crystal; system; theory; remark; result
CO2(ads) → CO(ads) + O(ads) on Si-terminated tetragonal WSi2(112); -; optB88-vdW//rev-vdW-DF2; the same calculation in rev-vdW-DF2 missed its lab check; "reaction barrier measured from the adsorbed reactant 0.59 eV; saddle-point energy with respect to the gaseous reactant -0.37 eV"
gas-phase dissociative electron attachment e⁻ + ZnCpEt → ZnEt + Cp⁻; -; B2GP-PLYP-D3(BJ)//ωB97X-D3(BJ); not checked against measurements; minimum energy thermochemically required for the reaction at 0 K 1.22 eV
gaseous SiMe2(OH); name: hydroxodimethylsilicon; binary-encounter-Bethe (BEB) theory on Hartree-Fock orbitals with an ωB97M-V threshold; not checked against measurements; "σ_max (total electron-impact ionization) 10.8 Å²; electron energy at the ionization cross section maximum 74 eV"
amorphous In-Ga-Zn-O (In:Ga:Zn = 5:1:6); "In atom (with a share of the trapped electrons; neighbours O at 2.17, 2.18, 2.21 and 2.52 Å; nearest metal Zn at 2.73 Å; 3.26 Å from the defect) at interstitial H (charge -1; as a hydroxyl; nearest metals Zn at 2.3 Å, In at 2.6 Å, In at 2.8 Å, Zn at 2.9 Å and In at 2.9 Å)"; r2SCAN; "not checked against measurements; a learned potential made the glass; it may ionize in a larger cell; metals trap two of the electrons, and in HSE06 such forms are almost never as stable as charge +1; without the cell's charged background, about 0.2 eV higher per unit of positive charge; with the core hole its sign may differ"; "initial-state chemical shift of the In 1s binding energy from its mean in the defect-free film -0.06 eV; initial-state indium 1s core-electron binding energy minus that of the same atom without the defect -0.01 eV"
amorphous InGaZnO4; "Ga atom (with a share of the trapped electrons; neighbours O at 1.89, 1.93 and 1.93 Å; nearest metal In at 2.64 Å; 3.13 Å from the defect) at interstitial H (charge -1; as a hydroxyl; nearest metals Ga at 2.4 Å, Zn at 2.6 Å, In at 2.8 Å, Ga at 3.1 Å and Zn at 3.3 Å)"; LAK ΔSCF on r2SCAN geometries; "not checked against measurements; a learned potential made the glass; metals trap two of the electrons, and in HSE06 such forms are almost never as stable as charge +1; includes a lasting rearrangement of the glass; without the cell's charged background, about 0.2 eV higher per unit of positive charge"; Ga 2p XPS binding energy shift vs. the mean over Ga atoms in the defect-free film -0.20 eV
amorphous In-Zn oxide (In:Zn = 2:1); "O atom (neighbours Zn at 1.88 Å (which has 4 O), In at 2.07 Å (5 O), In at 2.13 Å (5 O); 2.49 Å from the defect) at interstitial H (charge -1; as H on metal; nearest metals Zn at 1.6 Å, In at 2.1 Å, In at 3.1 Å, In at 3.6 Å and Zn at 3.6 Å)"; HSE06 on r2SCAN geometries; "such values missed their lab check; a learned potential made the glass; usually not the lowest form at this charge"; "¹⁷O C_Q 5.53 MHz; η (EFG) 0.41"
SiH3(NiPr2)/Ge(100)-p(2×2), clean surface with buckled dimers; molecular adsorption, coverage 0.78 nm⁻²; RPBE-D3//r2SCAN+rVV10; the same calculation in r2SCAN+rVV10 missed its lab check; E_ads (negative for stable adsorption) -0.69 eV
aminated (001) surface of monoclinic HfO2, bearing bridging NH2 and OH at 3.8 and 3.8 nm⁻², respectively, after adsorbing 5.7 HF per nm²; surface unit cell of 1.05 nm²; r2SCAN+rVV10; "a rebuilt layer, which a real surface needn't reach; from a provisional projection; the starting surface has a lower form"; "mean ICOHP per F–Hf bond, added F with 2 Hf neighbours -3.92 eV; ICOBI_avg (F–Hf) for added F with 2 F–Hf bonds 0.38"